Computed values

hydroxylated (101) face of α-cristobalite SiO2 with 4.9 OH nm⁻² present as single silanols, band of the O-H stretch of hydrogen-bonded OH bonded to Hf (one mode per cell) at the reacting site before the step O-Hf(C5H5)(OH)2* + H2O → O-Hf(OH)3* + CpH (earlier: HfCp(NMe2)3 binds at O-H and loses NMe2 as HNMe2, then H2O replaces the grafted group's NMe2 with OH, releasing HNMe2 (twice)), 1.6 nm² cell by r2SCAN+rVV10 -> mean length of the stretching bonds 0.968 Å, Cartesian force constant between the bond's two atoms (along the bond) 46.4 eV/Å², hydrogen-bond length from H to O 2.01 Å